MoReSe4 (P-6m2), at the lattice parameters of MoReS4 by PBE => density of states N(E) averaged over approximately EF ± 0.2 eV 0.452 states/eV per atom